First-principles data

When CuW in P4/mmm, #123 is calculated with GGA-PBEsol, the density of states within about 0.2 eV of the Fermi level is 0.787 states/eV per atom and the mean Fermi velocity is 4.879 10⁵ m/s.
When P_{In}^0 (next to 1 N) in In2NP in R3m, #160 (28-atom cell) is calculated with GGA-PBEsol (remark: doubtful: the average over energy may be far from the value at the Fermi level itself, and can even change the other way), the density of states within about 0.4 eV of the Fermi level is 0.127 states/eV per atom.
When ordered Sn0.5Ge0.5O2(010) surface in Cmmm, #65 (13.1 Å film) is calculated with GGA-PBEsol, the electron affinity is 6.5 eV.
We ran GGA-PBEsol on EuGe2-type CaSi2(11-20) surface in P-3m1, #164 (3.9 Å film) and found that its surface energy is 0.9 J/m2.
When Bi2NiPd(11-20) surface in P-3m1, #164 (4.3 Å film) is calculated with GGA-PBEsol, the work function is 3.8 eV.
We ran GGA-PBEsol on a neutral C vacancy in Nb4CN3 in P-3m1 (32-atom cell) and found that its mean outward shift of the defect site's first shell of neighbours is 0.018 Å and its largest shift of a host atom is 0.036 Å.
When AlB2 in P6/mmm, #191 is calculated with revPBE (remark: doubtful), the density of states within about 0.4 eV of the Fermi level is 0.107 states/eV per atom.
We ran r²SCAN on P_{O} (3-fold site) in LaO6RuSc2 in R3, #146 (1 in 24) and found that its calculated widest gap near the Fermi level is 0.891 eV and its calculated gap between filled and empty levels is 0.359 eV.
When Te substituting for Cl (next to 6 K) in CsK5Cl6 in C2/m (8.33% Te) is calculated with HSE06@PBE, the calculated gap between filled and empty levels is 1.264 eV.
We ran r²SCAN on As2S6TiTl2(10-10) surface in P-3, #147 (5.7 Å film) and found that its electron affinity is 3.9 eV.
When N2TaW(11-20) surface in P-6m2, #187 (7.3 Å film) is calculated with GGA-PBEsol (remark: doubtful: it includes the strain energy of another functional's geometry), the surface energy is 2.5 J/m2.
When V_{Sr}^0 in F2Sr in I4/mmm, #139 (under -2.25% of biaxial strain in the (001) plane, 24-atom cell) is calculated with HSE, the calculated widest gap near the Fermi level is 8.315 eV, the calculated gap between filled and empty levels is 0.372 eV, the net spin moment of the cell is 2 μB and the largest spin moment on one atom is 0.217 μB.